Computed values

Co3Ru in #187 was studied in PBEsol, where its crystal density equals 10.31 g/cm^3, its mean nearest-neighbor separation equals 2.447 Å, its unit-cell edge length a equals 2.551 Å, its c equals 7.944 Å and its mean Ru-site bond distance (CN = 12) equals 2.537 Å. NiPdSi in #129 was studied in r2SCAN, where its crystal density equals 7.775 g/cm^3, its mean nearest-neighbor separation equals 2.351 Å, its unit-cell edge length a equals 3.923 Å, its c equals 5.362 Å and its mean Ni-site bond distance (CN = 4) equals 2.294 Å. Within r2SCAN, MoNb4V4 in #139 is found to have a crystal density of 7.918 g/cm^3, a mean nearest-neighbor separation of 2.679 Å, a unit-cell edge length a of 9.455 Å, a c of 3.150 Å and a mean V-site bond distance (CN = 14) of 2.896 Å. S3SeTiW in #156 was studied in r²SCAN+D3(BJ), where its crystal density equals 5.886 g/cm^3, its mean nearest-neighbor separation equals 2.436 Å, its unit-cell edge length a equals 3.276 Å, its c equals 24.70 Å and its mean Ti-site bond distance (CN = 6) equals 2.418 Å. FeSi in #194 (started as wurtzite) was studied in PBEsol, where its crystal density equals 4.671 g/cm^3, its mean nearest-neighbor separation equals 2.245 Å, its unit-cell edge length a equals 3.918 Å, its c equals 4.489 Å and its minimum distance from Fe to any other atom equals 2.245 Å. Experimentally, FeSi (P213) has a density of 6.16 g/cm³ (X-ray). Hf2PdP in Cmcm was studied in r2SCAN, where its crystal density equals 11.07 g/cm^3, its mean nearest-neighbor separation equals 2.571 Å, its unit-cell edge length a equals 3.485 Å, its b-axis length equals 17.08 Å, its c equals 4.981 Å and its mean P-site bond distance (CN = 6) equals 2.541 Å. Within PBEsol, Co4Pt3 in #44 is found to have a crystal density of 15.45 g/cm^3, a mean nearest-neighbor separation of 2.484 Å, a unit-cell edge length a of 2.642 Å, a b-axis length of 3.583 Å, a c of 18.65 Å and a mean Co-site bond distance (CN = 12) of 2.583 Å. Within PBEsol, NaO6Ta2Ti in #225 is found to have a crystal density of 7.132 g/cm^3, a mean nearest-neighbor separation of 2.138 Å, a unit-cell edge length a of 7.897 Å and a mean Ti-site bond distance (CN = 12) of 2.792 Å. Within r2SCAN, Ga2O5Si in #62 is found to have a crystal density of 4.547 g/cm^3, a mean nearest-neighbor separation of 1.707 Å, a unit-cell edge length a of 7.886 Å, a b-axis length of 5.943 Å and a c of 7.716 Å. Within r²SCAN+D3(BJ), NbS2 in Pa-3 is found to have a crystal density of 4.692 g/cm^3, a mean nearest-neighbor separation of 2.482 Å, a unit-cell edge length a of 6.058 Å and a minimum distance from Nb to any other atom of 2.482 Å. Experimentally, NbS2 (rhombohedral, R3m) has a density of 4.4 g/cm³ (298 K). BN2Sc in #51 was studied in r²SCAN+rVV10, where its crystal density equals 3.473 g/cm^3, its mean nearest-neighbor separation equals 1.610 Å, its unit-cell edge length a equals 4.853 Å, its b-axis length equals 2.842 Å, its c equals 5.808 Å and its mean Sc-site bond distance (CN = 3) equals 2.044 Å. CaCu2Ga in R-3m was studied in r2SCAN, where its crystal density equals 5.198 g/cm^3, its mean nearest-neighbor separation equals 2.552 Å, its unit-cell edge length a equals 4.198 Å, its c equals 14.88 Å and its mean Ga-site bond distance (CN = 6) equals 2.452 Å. Within PBEsol, Cu4LiY in #216 is found to have a crystal density of 6.638 g/cm^3, a mean nearest-neighbor separation of 2.617 Å, a unit-cell edge length a of 7.049 Å and a mean Li-site bond distance (CN = 16) of 2.953 Å. Within r2SCAN, Cd2Hg4SeTe5 in #8 is found to have a crystal density of 7.018 g/cm^3, a mean nearest-neighbor separation of 2.789 Å, a unit-cell edge length a of 15.25 Å, a b-axis length of 4.608 Å, a c of 12.98 Å and a lattice parameter β (conventional cell) of 115.1 deg. LaDyNi4Ga2 in P-6m2 was studied in PBEsol, where its crystal density equals 8.373 g/cm^3, its mean nearest-neighbor separation equals 2.510 Å, its unit-cell edge length a equals 4.120 Å, its c equals 9.113 Å and its mean Dy-site bond distance (CN = 14) equals 3.017 Å. CaIr5 in #191 was studied in r2SCAN, where its crystal density equals 15.95 g/cm^3, its mean nearest-neighbor separation equals 2.706 Å, its unit-cell edge length a equals 5.295 Å, its c equals 4.294 Å and its average distance from the Ir site to its first coordination shell equals 2.639 Å. Within r2SCAN, La3Pt2O7 in I4/mmm is found to have a crystal density of 8.980 g/cm^3, a mean nearest-neighbor separation of 2.158 Å, a unit-cell edge length a of 4.031 Å, a c of 20.91 Å and a mean Pt-site bond distance (CN = 6) of 2.104 Å. Within r2SCAN, Al3As2P in #71 is found to have a crystal density of 4.150 g/cm^3, a mean nearest-neighbor separation of 2.557 Å, a unit-cell edge length a of 3.653 Å, a b-axis length of 5.189 Å, a c of 11.05 Å and a mean Al-site bond distance (CN = 6) of 2.595 Å. Within HSE06, MgIn2SnAs4 in C2 is found to have a crystal density of 4.994 g/cm^3 and a mean nearest-neighbor separation of 2.613 Å. PdSe2Ti6 in #189 was studied in r2SCAN, where its crystal density equals 6.274 g/cm^3, its mean nearest-neighbor separation equals 2.603 Å, its unit-cell edge length a equals 6.975 Å, its c equals 3.465 Å and its average distance from the Ti site to its first coordination shell equals 2.883 Å. Ba2CoO6Os in #123 (P4/mmm order with 33% unlike pairs) was studied in PBEsol, where its crystal density equals 8.189 g/cm^3 and its mean nearest-neighbor separation equals 2.094 Å. C4Ta3V in #221 (+0.8% uniaxial strain along [001]) was studied in r2SCAN, where its crystal density equals 12.37 g/cm^3, its mean nearest-neighbor separation equals 2.201 Å, its minimum distance from V to its nearest neighbors equals 2.201 Å, its maximum first-shell V–neighbour separation r_max equals 2.223 Å and its mean strain normal to the load axis equals -0.176 %. Mg3Pd12W in #123 was studied in r2SCAN, where its crystal density equals 10.51 g/cm^3, its mean nearest-neighbor separation equals 2.741 Å, its unit-cell edge length a equals 3.912 Å, its c equals 15.84 Å and its mean Pd-site bond distance (CN = 12) equals 2.778 Å. Within r2SCAN, AgLaPd4 in #216 is found to have a crystal density of 10.12 g/cm^3, a mean nearest-neighbor separation of 2.838 Å, a unit-cell edge length a of 7.613 Å and a mean Pd-site bond distance (CN = 6) of 2.692 Å. Within r2SCAN, SrTa7O9 in P4/mmm is found to have a crystal density of 11.60 g/cm^3, a mean nearest-neighbor separation of 2.128 Å, a unit-cell edge length a of 4.181 Å, a c of 12.28 Å and a mean Sr-site bond distance (CN = 12) of 2.865 Å. Li3Ge in Fm-3m was studied in PBEsol, where its crystal density equals 2.656 g/cm^3. Within PBEsol, Cd2Se3Sn5Te4 in #44 is found to have a crystal density of 6.647 g/cm^3, a mean nearest-neighbor separation of 2.971 Å, a unit-cell edge length a of 4.297 Å, a b-axis length of 6.117 Å, a c of 29.76 Å and a mean Cd-site bond distance (CN = 6) of 2.966 Å. Si2V in #139 was studied in r2SCAN, where its crystal density equals 4.717 g/cm^3, its mean nearest-neighbor separation equals 2.548 Å, its unit-cell edge length a equals 3.120 Å, its c equals 7.745 Å and its minimum distance from V to any other atom equals 2.548 Å. In the lab, Si2V (C40, P6222) shows a density of 4.63 g/cm³. C2GeO4 in #15 was studied in r²SCAN+rVV10, where its crystal density equals 3.028 g/cm^3, its mean nearest-neighbor separation equals 1.362 Å, its unit-cell edge length a equals 10.25 Å, its b-axis length equals 5.130 Å, its c equals 8.242 Å and its lattice parameter β (conventional cell) equals 125.6 deg. Within r2SCAN, Al2Ti2O7 in C2/m is found to have a crystal density of 3.461 g/cm^3, a mean nearest-neighbor separation of 1.816 Å, a unit-cell edge length a of 6.183 Å, a b-axis length of 8.174 Å, a c of 5.107 Å and a lattice parameter β (conventional cell) of 103.4 deg. Within r2SCAN, Co2RuSi4 in #166 is found to have a crystal density of 6.017 g/cm^3, a mean nearest-neighbor separation of 2.311 Å, a unit-cell edge length a of 3.522 Å, a c of 25.54 Å and a mean Co-site bond distance (CN = 8) of 2.343 Å. Within rVV10, STe3TiV in #156 is found to have a crystal density of 5.616 g/cm^3, a mean nearest-neighbor separation of 2.655 Å, a unit-cell edge length a of 3.670 Å, a c of 13.02 Å and a mean V-site bond distance (CN = 3) of 2.388 Å.